Computed values

Within the study of a defect (r2SCAN, against HSE06's band edges), a N atom occupying an O lattice site in sinhalite (MgAlBO4) is found to have an E_f(defect) at E_F = (E_V + E_C)/2 for the most favorable chemical potentials of 1.74 eV.
Within r2SCAN, NiGaGe [R-3m] is found to have a cell volume per atom of 14.9 A^3/atom.
Within the study of doping limits (r2SCAN, against HSE06's band edges), CdCN2 [R-3m] is found to have an E_F − E_V at the p-type doping limit of 0.53 eV and an n-type Fermi-level limit below E_C of 0.97 eV.
Hg9Cd11Te4S16 [P-4] was studied in r2SCAN+rVV10, where its cell volume per atom equals 26.9 A^3/atom.
the BaSrLuH7(101) surface [C2/c] was studied in r2SCAN, where its surface energy per unit area equals 0.45 J m-2.
Within r2SCAN, Ni6GaTe2 [Cmmm] is found to have a largest local moment of 0.43 μB, a saturation magnetic polarisation J_s of 0.00 T, an absolute spin polarisation at the Fermi level of 0.00 % and an energy by which FM order is favored over the best competing order of -7 meV per magnetic atom.
RuZn3 [I4/mmm] was studied in r2SCAN, where its shear modulus equals 53 GPa and its tensile modulus equals 143 GPa.
The (101) surface of Mg2ZnN2 [I4/mmm] was studied in r2SCAN (remark: on (101), C next to Mg, H to Mg and N), where its DFT-r2SCAN reaction barrier for CH4 dissociation starting from the free molecule and clean surface equals 0.88 eV, its CH4 dissociation barrier relative to the adsorbed molecule at the r2SCAN level equals 1.01 eV and its E_TS for CH4 dissociation in r2SCAN equals 0.88 eV.
Within BEEF-vdW, a H interstitial in Pt4ZnSn7 [P-43m] is found to have a change in total magnetic moment of the cell on adding one H atom of 0.00 μB.
CeGaO3 [Pnma] was studied in r2SCAN+U, where its heat of formation equals -3.04 eV/atom.
Within PBEsol, TaNi2Be [P6_3/mmc] is found to have a cell volume per atom of 11.9 A^3/atom.
Within r2SCAN+rVV10, KSc3SnS6 [P21/m] is found to have a bulk modulus of 55 GPa.
Within r2SCAN, Ga15RhON15 [Cm] is found to have a heat of formation of -0.59 eV/atom.
Within r2SCAN+rVV10, AgZnGaS3 [Cm] is found to have a calculated energy gap of 1.26 eV.
Be3In2Si6O18 [P6/mcc] was studied in r2SCAN (remark: with most of the surface rearranged), where its mean surface energy of the equilibrium morphology equals 1.69 J m-2, its degree of flatness of the equilibrium particle shape equals 1, its elongation of the equilibrium morphology equals 1.05 and its formation energy at a particle size of 5 nm equals -2.648 eV/atom.
CoNi3Pt2 [P-3m1] was studied in r2SCAN, where its net magnetization equals 0.82 μB per atom.